First-principles data

- HfO2 (amorphous, 6.7 surface OH per nm²), Hf atom (in C12H33HfN4; bonded to 4 N, and to 2 O of the surface) of reacted Hf(NEtMe)4 (turned into C12H33HfN4 (with H from the slab, on O)), at a coverage of 0.42/nm²: r2SCAN on r2SCAN+rVV10 geometries (remark: one small patch, and a learned potential made the glass; other products may be lower) Bader atomic charge q(Hf) in the electronic ground state 2.47 e, Bader atomic charge q(Hf) in the core-hole final state, hole charge counted 2.49 e, adsorbate's uptake of Bader electrons in response to core ionisation (overstates the charge transfer) 0.20
- zinc-blende ZnS (space group F-43m), P on S's site, net spin 0 μB at charge +1 and 1 μB at charge 0: r2SCAN (remark: the spin is unsure; one charge would lose its carrier to a band; such values missed their lab check) E_rel (q = 0, from the q = +1 geometry) 2.84 eV
- amorphous In-Ga mixed oxide with a molar In-to-Ga ratio of 2:1, In atom (bonded to 6 O; to 5 O without the defect; 2.07 Å from the defect) at an O vacancy (charge +2; the missing O was bonded to 3 In and 1 Ga; nearest metals Ga at 1.8 Å, In at 2.1 Å, In at 2.1 Å, In at 2.6 Å and Ga at 3.8 Å): HSE06 on r2SCAN geometries (remark: such values missed their lab check, which had only other elements; a learned potential made the glass; includes a lasting rearrangement of the glass) ¹¹⁵In quadrupole coupling C_Q (eQV_zz/h) -182 MHz
- N,N'-dimethylacetamidinate complex Al(Me-amd)(CH3)2 adsorbed on the Al-terminated (10-11) surface of Ni2Al3, Me-amd: N,N'-dimethylacetamidinate: rev-vdW-DF2 (remark: this method missed its lab check) surface binding energy of the adsorbate, Eb (negative if bound) -2.27 eV, formation energy referenced to solid Al and gas-phase CH4, NH3 and H2 2.32 eV
- α-cristobalite SiO2(101) with 4.9 single silanols per nm², band of the O-C stretch of CH3 bonded to O (the lower in wavenumber of 2 such; one mode per cell) at the reacting site after the step Hf-O-H* + Ti(OMe)4 → Hf-O-Ti(OMe)3* + MeOH (earlier: HfCl4 binds at O-H and loses Cl as HCl, then H2O replaces the grafted group's Cl with OH, releasing HCl (three times)), 1.6 nm² cell: r2SCAN+rVV10 (remark: such values missed their lab check in r2SCAN+rVV10; the product may have lower forms) harm. freq. 1086 cm⁻¹
- zinc-blende GaN doped with 18.8% Mg on the cation sublattice and compensated by 6.25% vacancies on the N sublattice, stress-free, Ga39Mg9N45 SQS supercell, one configuration: PBEsol (remark: the same calculation in HSE06 missed its lab check) calculated E_gap (counting any defect levels) 0.60 eV
- otherwise clean InP(110) surface, reaction C2H5* + H* → C2H6(g) (recombinative desorption) at two top atoms that face each other across a trough (In-C2H5 and P-H), surface cell area 1.47 nm²: rev-vdW-DF2//r2SCAN+rVV10 (remark: r2SCAN+rVV10 missed its lab check on barriers) activation energy Ea 0.96 eV, reverse barrier from the adsorbed products 1.69 eV
- surface dissociation step C2H2(ad) → 2 CH(ad) on iridium(100): rev-vdW-DF2 (remark: not checked against measurements) ΔE_rxn (species adsorbed separately) -0.46 eV
- RuCp2 adsorbed on hydroxylated tetragonal SrTiO3(001), SrO-ended, with 3.3 OH that bridge two Sr and 3.3 lattice OH per nm², intact molecule, surface coverage 0.83 nm^-2: r2SCAN+rVV10 (remark: the real surface's reconstruction is left out; the surface is metastable, as it has a lower form) substrate deformation energy E_def,sub 0.05 eV, adsorbate contribution to the deformation energy 0.04 eV, interaction energy of adsorbate and substrate frozen in their adsorbed geometries -0.91 eV, ΔEc,nl on adsorption (nonlocal dispersion term) -0.49 eV
- amorphous In-Ga-Zn-O (In:Ga:Zn = 1:1:4), In atom (bonded to 6 O; 3.56 Å from the defect) at an O vacancy holding one H (charge -1; as H on metal; the missing O was bonded to 1 Ga and 2 Zn; nearest metals Zn at 1.4 Å, Ga at 1.8 Å, Zn at 2.0 Å, Zn at 3.4 Å and In at 3.6 Å): HSE06 on r2SCAN geometries (remark: such values missed their lab check, which had only other elements; a learned potential made the glass; it may ionize in a larger cell; metals trap two of the electrons, and in HSE06 such forms are almost never as stable as charge +1) ¹¹⁵In quadrupole coupling C_Q (eQV_zz/h) -126 MHz
- amorphous In-Zn oxide (In:Zn = 1:2), In atom (bonded to 6 O at 2.12 to 2.26 Å), defect-free, quenched sample 4: LAK on r2SCAN geometries (remark: such values missed their lab check, which had only other elements; a learned potential made the glass) ¹¹⁵In quadrupole coupling C_Q (eQV_zz/h) -169 MHz
- clean Rh(111), band of the antisymmetric C-H stretch of CH3 bonded to N (2 modes per cell) at the reacting site before the step NMe2* + H* → HNMe2 (earlier: HNMe2 dissociates at a bond to H), 1.0 nm² supercell: rev-vdW-DF2 (remark: such values missed their lab check in r2SCAN+rVV10) intensity-weighted ⟨ν̃_harm⟩ 2961 cm⁻¹
- elementary step *SiBr2Cl → *SiBrCl + *Br over Sc/Si-terminated ScSi(010) (lattice parameters ordered c < a < b): RPBE//rev-vdW-DF2 (remark: the saddle has no imaginary mode on a rigid slab; the barrier may be too low, as DFT didn't follow the whole path) energy barrier for the surface reaction from the adsorbed initial state 0.02 eV
- amorphous Ga-Zn mixed oxide with a molar Ga-to-Zn ratio of 5:1, O atom (bonded to 3 Ga; 3.93 Å from the defect) at interstitial H (charge -1; as a hydroxyl; nearest metals Ga at 2.4 Å, Ga at 2.6 Å, Zn at 2.6 Å, Ga at 2.7 Å and Zn at 2.9 Å): LAK on r2SCAN geometries (remark: such values missed their lab check; a learned potential made the glass; metals trap two of the electrons; includes a lasting rearrangement of the glass) C_Q (e²qQ/h) of ¹⁷O 2.18 MHz
- the gas-phase protolysis MoHCp2I + HI → MoCp2I2 + H2: PW6B95-D3(BJ)//ωB97X-D3(BJ) (remark: the same calculation in ωB97M-V missed its lab check on activation energies) Δ‡H at 298 K (singlet PES, referenced to separated reactants) 81.3 kJ/mol
- zinc-blende GaP (space group F-43m), O on P's site next to interstitial H, charge +2, atom: P with 4 Ga at 2.31 to 2.42 Å, 2.8 Å from the defect: PBEsol ΔSCF on r2SCAN geometries (remark: such values missed their lab check, which had only other elements; one k-point can split like atoms by about 0.3 eV) P 2p core-level binding energy shift from the defect-free crystal 0.73 eV
- θ-Al2O3 (space group C2/m), N on O's site next to interstitial H, charge -1, spin 1/2, on the O site with 3 Al at a mean 1.83 Å, about Cs symmetry, nucleus: N with 1 H at 1.09 Å and 3 Al at 1.80 to 1.91 Å, part of the defect, 1.09 Å from the atom with the most spin: DD-PBE0 on HSE06 geometries (remark: this charge is never the stable one) isotropic hyperfine parameter A_iso of ¹⁴N 51.7 MHz, axial part b of the ¹⁴N hyperfine interaction (A∥ = a_iso + 2b) 6.74 MHz, ¹⁴N nuclear quadrupole coupling constant 1.65 MHz, net spin within the atom's Voronoi cell 0.129 electrons
- Al7InN8 (space group Cm), Pt_In, chemically ordered alloy: DD-RSH-CAM (remark: spin-orbit coupling matters here, and is left out; less sure for a partly filled d or f shell) trap level Et − Ev (0/1−) 3.29 eV, trap depth Ec − Et (0/1−) 1.93 eV, trap level Et − Ev (1−/2−) 4.11 eV, trap depth Ec − Et (1−/2−) 1.11 eV, trap level Et − Ev (2−/3−) 4.70 eV, trap depth Ec − Et (2−/3−) 0.52 eV
- H diffusion along the coherent interface of Ir(111) with Ru(0001), commensurate 1:1 supercell, rotated 0°, with Ru strained 0.5%/0.5%: r2SCAN (remark: this method missed its lab check; an idealized interface; the defect probably lies lower away from the interface) activation enthalpy of diffusion in the [-101] direction, including any defect formation enthalpy 0.38 eV, activation enthalpy of diffusion in the [1-21] direction, including any defect formation enthalpy 0.38 eV, activation energy in the easiest direction minus the bulk value 0.08 eV, activation enthalpy of s·δ·Dgb relative to volume diffusion, lowest-energy direction -0.29 eV
- HfN (space group Fm-3m), Br trapped at a vacancy of N, Br next to 6 Hf and 12 N, including the vacancy's formation, Br taken from Br2 gas, removed N referred to the pure element: r2SCAN+rVV10 on rescaled r2SCAN geometries (remark: not checked against measurements) heat of solution without zero-point correction 7.67 eV, zero-point-corrected dissolution energy (zero-point term from r²SCAN) 7.71 eV
- interstitial H in non-crystalline Sn-Zn oxide of metal ratio Sn:Zn = 1:2, EF at the CBM, referenced to ½H2: HSE06 (relaxed in HSE06) (remark: a learned potential made the glass; not checked against measurements) σ(E_f) over sites, q = +1 0.21 eV
- amorphous In-Ga-Zn-O (In:Ga:Zn = 5:1:6), O atom (neighbours Zn at 1.98 Å (which has 5 O), In at 2.01 Å (4 O), In at 2.04 Å (4 O); 3.12 Å from the defect) at an O vacancy holding one H (charge +1; as H on metal; the missing O was bonded to 2 In and 1 Ga; nearest metals Ga at 1.8 Å, In at 2.5 Å, In at 2.5 Å, Zn at 3.2 Å and In at 3.6 Å): LAK ΔSCF on r2SCAN geometries (remark: not checked against measurements; a learned potential made the glass; without the cell's charged background, about 0.2 eV higher per unit of positive charge) O 1s core-level binding energy shift relative to the O average in the defect-free film 0.80 eV
- amorphous In-Ga oxide (In:Ga = 1:2), O atom (bonded to 2 In and 1 Ga; 2.80 Å from the defect) at interstitial H (charge -1; as H on metal; nearest metals Ga at 1.5 Å, Ga at 2.8 Å, Ga at 3.0 Å, Ga at 3.3 Å and In at 3.4 Å): HSE06 on r2SCAN geometries (remark: such values missed their lab check; a learned potential made the glass; usually not the lowest form at this charge) C_Q (e²qQ/h) of ¹⁷O 5.70 MHz
- SiO2 on Si(001), Si dangling bond (backed by three Si) (charge 0; spin moment 1 μB; 0.8 Å into the Si from the interface; nearest its centre are Si at 0.0 Å, Si at 2.3 Å and Si at 2.3 Å) in a stack: PBEsol on HSE06 geometries (remark: atoms' shifts narrowly missed their lab check; one small model of the interface) initial-state contribution to the defect-induced Si 2p binding-energy shift of an atom 0.0 Å from the defect's center 0.20 eV, defect-induced Si 2p XPS binding energy shift in the initial-state approximation, averaged over 2 atoms located 2.3 Å from the center of the defect 0.03 eV, initial-state contribution to the defect-induced Si 2p binding-energy shift of an atom 2.4 Å from the defect's center 0.06 eV, initial-state contribution to the defect-induced Si 2p binding-energy shift of an atom 3.4 Å from the defect's center 0.05 eV, initial-state contribution to the defect-induced Si 2p binding-energy shift of an atom 3.5 Å from the defect's center 0.03 eV, initial-state contribution to the defect-induced O 1s binding-energy shift of an atom 3.5 Å from the defect's center 0.01 eV